At the r²SCAN level, cubic Al6O12Sr4Te (I-43m) shows a maximum longitudinal piezoelectric stress coefficient of 0.28 C m⁻², a maximum longitudinal piezoelectric coefficient d33* of 2.8 pC/N, a maximum shear piezoelectric coefficient d of 4.9 pC/N, a magnitude of the hydrostatic piezoelectric coefficient dh of 0.0 pC/N, an effective g33 along the optimum direction of 36.1 mV m/N and a square of the maximum thickness-mode electromechanical coupling factor of 0.7 %.

At the r²SCAN level, monoclinic ordered Sc0.125Al0.875N (Cm) shows a maximum longitudinal piezoelectric stress coefficient of 1.70 C m⁻², a maximum longitudinal piezoelectric coefficient d33* of 7.9 pC/N, a maximum shear piezoelectric coefficient d of 9.4 pC/N, a magnitude of the hydrostatic piezoelectric coefficient dh of 1.6 pC/N, an effective g33 along the optimum direction of 74.7 mV m/N and a square of the maximum thickness-mode electromechanical coupling factor of 9.5 %.

According to r²SCAN, tetragonal GaMoO6Sc (P4_2nm) has a maximum longitudinal piezoelectric stress coefficient of 1.43 C m⁻², a maximum longitudinal piezoelectric coefficient d33* of 7.3 pC/N, a maximum shear piezoelectric coefficient d of 16.8 pC/N, a magnitude of the hydrostatic piezoelectric coefficient dh of 4.3 pC/N, an effective g33 along the optimum direction of 19.2 mV m/N and a square of the maximum thickness-mode electromechanical coupling factor of 1.9 %.

According to r²SCAN+rVV10 and HSE06, Eu4OCl6 (P63mc) has a maximum longitudinal piezoelectric stress coefficient of 0.22 C m⁻², a maximum longitudinal piezoelectric coefficient d33* of 6.0 pC/N, a maximum shear piezoelectric coefficient d of 7.3 pC/N, a magnitude of the hydrostatic piezoelectric coefficient dh of 1.4 pC/N, an effective g33 along the optimum direction of 78.6 mV m/N and a square of the maximum thickness-mode electromechanical coupling factor of 1.1 %.

According to r²SCAN, SnSbF5 (Cc) has a maximum longitudinal piezoelectric stress coefficient of 3.20 C m⁻², a maximum longitudinal piezoelectric coefficient d33* of 53.2 pC/N, a maximum shear piezoelectric coefficient d of 74.2 pC/N, a magnitude of the hydrostatic piezoelectric coefficient dh of 34.3 pC/N, an effective g33 along the optimum direction of 386 mV m/N and a square of the maximum thickness-mode electromechanical coupling factor of 26.7 %.

At the r²SCAN+U and HSE06 level, BaMnIrO6 (P312) shows a maximum longitudinal piezoelectric stress coefficient of 0.06 C m⁻², a maximum longitudinal piezoelectric coefficient d33* of 0.2 pC/N, a maximum shear piezoelectric coefficient d of 5.0 pC/N, a magnitude of the hydrostatic piezoelectric coefficient dh of 0.0 pC/N, an effective g33 along the optimum direction of 1.5 mV m/N and a square of the maximum thickness-mode electromechanical coupling factor of 0.0 %.

At the r²SCAN level, monoclinic Be2MgS3 (Cc) shows a maximum longitudinal piezoelectric stress coefficient of 0.12 C m⁻², a maximum longitudinal piezoelectric coefficient d33* of 1.3 pC/N, a maximum shear piezoelectric coefficient d of 2.2 pC/N, a magnitude of the hydrostatic piezoelectric coefficient dh of 0.5 pC/N, an effective g33 along the optimum direction of 19.6 mV m/N and a square of the maximum thickness-mode electromechanical coupling factor of 0.2 %.

At the r²SCAN level, cubic ordered Hg0.25Zn0.75S (P-43m) shows a maximum longitudinal piezoelectric stress coefficient of 0.34 C m⁻², a maximum longitudinal piezoelectric coefficient d33* of 4.4 pC/N, a maximum shear piezoelectric coefficient d of 7.7 pC/N, a magnitude of the hydrostatic piezoelectric coefficient dh of 0.0 pC/N, an effective g33 along the optimum direction of 45.6 mV m/N and a square of the maximum thickness-mode electromechanical coupling factor of 1.0 %.

According to r²SCAN, MgZrNi2Sb2 (I-42d) has a maximum longitudinal piezoelectric stress coefficient of 0.15 C m⁻², a maximum longitudinal piezoelectric coefficient d33* of 1.1 pC/N, a maximum shear piezoelectric coefficient d of 2.2 pC/N, a magnitude of the hydrostatic piezoelectric coefficient dh of 0.0 pC/N, an effective g33 along the optimum direction of 5.3 mV m/N and a square of the maximum thickness-mode electromechanical coupling factor of 0.1 %.

At the r²SCAN level, cubic spinel AgIn5S8 (F-43m) shows a maximum longitudinal piezoelectric stress coefficient of 0.16 C m⁻², a maximum longitudinal piezoelectric coefficient d33* of 2.3 pC/N, a maximum shear piezoelectric coefficient d of 4.0 pC/N, a magnitude of the hydrostatic piezoelectric coefficient dh of 0.0 pC/N, an effective g33 along the optimum direction of 19.7 mV m/N and a square of the maximum thickness-mode electromechanical coupling factor of 0.2 %.

At the r²SCAN level, orthorhombic Al2BaO4 (Ama2) shows a maximum longitudinal piezoelectric stress coefficient of 0.63 C m⁻², a maximum longitudinal piezoelectric coefficient d33* of 6.8 pC/N, a maximum shear piezoelectric coefficient d of 8.7 pC/N, a magnitude of the hydrostatic piezoelectric coefficient dh of 0.6 pC/N, an effective g33 along the optimum direction of 78.5 mV m/N and a square of the maximum thickness-mode electromechanical coupling factor of 3.7 %.

At the r²SCAN level, Sn2IF3 (C2221) shows a maximum longitudinal piezoelectric stress coefficient of 0.03 C m⁻², a maximum longitudinal piezoelectric coefficient d33* of 1.3 pC/N, a maximum shear piezoelectric coefficient d of 13.1 pC/N, a magnitude of the hydrostatic piezoelectric coefficient dh of 0.0 pC/N, an effective g33 along the optimum direction of 5.8 mV m/N and a square of the maximum thickness-mode electromechanical coupling factor of 0.0 %.

According to r²SCAN+rVV10 and r²SCAN, hexagonal Ba3PSb2 (P-62m) has a maximum longitudinal piezoelectric stress coefficient of 0.02 C m⁻², a maximum longitudinal piezoelectric coefficient d33* of 1.0 pC/N, a maximum shear piezoelectric coefficient d of 1.9 pC/N, a magnitude of the hydrostatic piezoelectric coefficient dh of 0.0 pC/N, an effective g33 along the optimum direction of 10.5 mV m/N and a square of the maximum thickness-mode electromechanical coupling factor of 0.0 %.

According to r²SCAN, MgBeO2 (Pna21) has a maximum longitudinal piezoelectric stress coefficient of 1.62 C m⁻², a maximum longitudinal piezoelectric coefficient d33* of 10.8 pC/N, a maximum shear piezoelectric coefficient d of 13.8 pC/N, a magnitude of the hydrostatic piezoelectric coefficient dh of 1.1 pC/N, an effective g33 along the optimum direction of 115 mV m/N and a square of the maximum thickness-mode electromechanical coupling factor of 12.9 %.

At the r²SCAN+rVV10 and r²SCAN level, orthorhombic Cu3Se2TaTe2 (Cmm2) shows a maximum longitudinal piezoelectric stress coefficient of 0.17 C m⁻², a maximum longitudinal piezoelectric coefficient d33* of 3.2 pC/N, a maximum shear piezoelectric coefficient d of 5.6 pC/N, a magnitude of the hydrostatic piezoelectric coefficient dh of 1.8 pC/N, an effective g33 along the optimum direction of 44.9 mV m/N and a square of the maximum thickness-mode electromechanical coupling factor of 0.6 %.

According to r²SCAN, tetragonal InIr2SbTa2 (I-42d) has a maximum longitudinal piezoelectric stress coefficient of 0.92 C m⁻², a maximum longitudinal piezoelectric coefficient d33* of 5.4 pC/N, a maximum shear piezoelectric coefficient d of 9.5 pC/N, a magnitude of the hydrostatic piezoelectric coefficient dh of 0.0 pC/N, an effective g33 along the optimum direction of 22.9 mV m/N and a square of the maximum thickness-mode electromechanical coupling factor of 1.2 %.

At the r²SCAN+rVV10 and r²SCAN level, KNdGeS4 (P21) shows a maximum longitudinal piezoelectric stress coefficient of 0.49 C m⁻², a maximum longitudinal piezoelectric coefficient d33* of 8.5 pC/N, a maximum shear piezoelectric coefficient d of 11.7 pC/N, a magnitude of the hydrostatic piezoelectric coefficient dh of 4.8 pC/N, an effective g33 along the optimum direction of 82.5 mV m/N and a square of the maximum thickness-mode electromechanical coupling factor of 3.8 %.

According to r²SCAN, rhombohedral Ru3Sb2Ti2 (R3m) has a maximum longitudinal piezoelectric stress coefficient of 1.24 C m⁻², a maximum longitudinal piezoelectric coefficient d33* of 6.9 pC/N, a maximum shear piezoelectric coefficient d of 12.9 pC/N, a magnitude of the hydrostatic piezoelectric coefficient dh of 0.8 pC/N, an effective g33 along the optimum direction of 15.5 mV m/N and a square of the maximum thickness-mode electromechanical coupling factor of 1.1 %.

According to r²SCAN+U and HSE06, monoclinic O9V3Zr (Cc) has a maximum longitudinal piezoelectric stress coefficient of 0.26 C m⁻², a maximum longitudinal piezoelectric coefficient d33* of 4.1 pC/N, a maximum shear piezoelectric coefficient d of 5.8 pC/N, a magnitude of the hydrostatic piezoelectric coefficient dh of 5.4 pC/N, an effective g33 along the optimum direction of 32.6 mV m/N and a square of the maximum thickness-mode electromechanical coupling factor of 1.0 %.

According to r²SCAN, tetragonal CdGe2MgP4 (I-4) has a maximum longitudinal piezoelectric stress coefficient of 0.12 C m⁻², a maximum longitudinal piezoelectric coefficient d33* of 1.3 pC/N, a maximum shear piezoelectric coefficient d of 2.5 pC/N, a magnitude of the hydrostatic piezoelectric coefficient dh of 0.0 pC/N, an effective g33 along the optimum direction of 12.4 mV m/N and a square of the maximum thickness-mode electromechanical coupling factor of 0.1 %.

According to r²SCAN, BiGaO3 (R3c) has a maximum longitudinal piezoelectric stress coefficient of 5.13 C m⁻², a maximum longitudinal piezoelectric coefficient d33* of 189 pC/N, a maximum shear piezoelectric coefficient d of 374 pC/N, a magnitude of the hydrostatic piezoelectric coefficient dh of 27.6 pC/N, an effective g33 along the optimum direction of 150 mV m/N and a square of the maximum thickness-mode electromechanical coupling factor of 39.6 %.

At the r²SCAN+U and HSE06 level, orthorhombic CaO10P2V2 (Fdd2) shows a maximum longitudinal piezoelectric stress coefficient of 0.75 C m⁻², a maximum longitudinal piezoelectric coefficient d33* of 4.1 pC/N, a maximum shear piezoelectric coefficient d of 6.7 pC/N, a magnitude of the hydrostatic piezoelectric coefficient dh of 3.2 pC/N, an effective g33 along the optimum direction of 39.0 mV m/N and a square of the maximum thickness-mode electromechanical coupling factor of 2.2 %.

According to r²SCAN+rVV10 and r²SCAN, Zn2TeSe (Cm) has a maximum longitudinal piezoelectric stress coefficient of 0.03 C m⁻², a maximum longitudinal piezoelectric coefficient d33* of 0.4 pC/N, a maximum shear piezoelectric coefficient d of 0.5 pC/N, a magnitude of the hydrostatic piezoelectric coefficient dh of 0.3 pC/N, an effective g33 along the optimum direction of 4.0 mV m/N and a square of the maximum thickness-mode electromechanical coupling factor of 0.0 %.

At the r²SCAN level, rhombohedral Ba3O12SrW2Zn2 (R3m) shows a maximum longitudinal piezoelectric stress coefficient of 0.38 C m⁻², a maximum longitudinal piezoelectric coefficient d33* of 2.1 pC/N, a maximum shear piezoelectric coefficient d of 3.7 pC/N, a magnitude of the hydrostatic piezoelectric coefficient dh of 0.3 pC/N, an effective g33 along the optimum direction of 6.6 mV m/N and a square of the maximum thickness-mode electromechanical coupling factor of 0.2 %.